r2SCAN predicts that the (100) surface of PbSnSe₂ in P4/nmm (thickness t = 6.5 Å) has an ionization energy of 4.6 eV.
TASK gives the (11-20) surface of SrHSBr in P63mc (11.7 Å film) an ionization energy of 6.1 eV.
HSE12 gives the (112̄0) surface of MgCdHg₂Te₄ in R3m (thickness t = 11.5 Å) an ionization energy of 5.7 eV.
r2SCAN predicts that a free-standing 2D crystal of Pt₄S₃Se₅ (remark: doubtful) has an ionization energy of 5.9 eV.
BLYP predicts that a free-standing 2D crystal of Sc₂O₂ClBr (remark: doubtful) has an ionization energy of 7.2 eV.
vdW-DF-cx predicts that the (001) surface of scheelite lithium yttrium tetrafluoride (thickness t = 10.7 Å) has an ionization energy of 8.7 eV.
HSE06 predicts that the (112̄0) surface of ZnAl₄As₄Se in R3m (thickness t = 6.0 Å) has an ionization energy of 5.8 eV.
PBEsol predicts that F substituting for O in a sheet of H2P2ZrO6 (1 in 18) (remark: doubtful) has an ionization energy of 1.7 eV.
BEEF-vdW predicts that the (100) surface of Ba₂MgP₂ in Cmc2₁ (thickness t = 8.9 Å) has an ionization energy of 3.5 eV.
HSE06+D3 gives a free-standing 2D crystal of ZnSbI in Cmcm (1-layer slab) an ionization energy of 5.3 eV.
HSE06 predicts that the (112̄0) surface of Al₄P₂AsSb in P3m1 (thickness t = 6.0 Å) has an ionization energy of 5.6 eV.
r2SCAN predicts that the (10-10) surface of Ca2CdO3 in P-3m1 (5.9 Å film) has an ionization energy of 4.8 eV.
vdW-DF2 predicts that a sheet of PtS2Cl2 in C2/m (2 layers) has an ionization energy of 7.0 eV.
TM gives a sheet of Sb2SSeTe in C2/m (1 layer) an ionization energy of 5.1 eV.
r2SCAN gives the (010) surface of ScPb2BiO6 in P21/c (11.7 Å film) an ionization energy of 6.0 eV.
MS1 gives the (010) surface of MgCd₃S₃Se in Cm (thickness t = 10.3 Å) an ionization energy of 6.1 eV.
HISS gives a free-standing 2D crystal of HfZrSSe₃ in Cm (2 monolayers) (remark: doubtful) an ionization energy of 6.6 eV.
PBEsol predicts that a (001) film of CaMgS2 (about 8 Å thick (on the ordered crystal's own axes)) has an ionization energy of 5.2 eV.
rVV10 gives a free-standing 2D crystal of GaSe₂ in P1̄ (4 monolayers) an ionization energy of 4.9 eV.
HISS predicts that the (101̄0) surface of In₂AlAs₃ in P6₃mc (thickness t = 10.9 Å) has an ionization energy of 5.5 eV.
PBEsol+D3(BJ) gives a free-standing 2D crystal of In₂SeS in P6₃mc (1-layer slab) (remark: doubtful) an ionization energy of 6.3 eV.
HSE06 predicts that the (010) surface of SrSbS₂I in P2₁/m (thickness t = 13.1 Å) has an ionization energy of 5.5 eV.
HSE12s predicts that the (11-20) surface of CuIrS2 in R-3m (10.7 Å film) has an ionization energy of 5.8 eV.
r²SCAN+D4 gives the (112̄0) surface of In₄P₃As in R3m (thickness t = 6.3 Å) an ionization energy of 5.4 eV.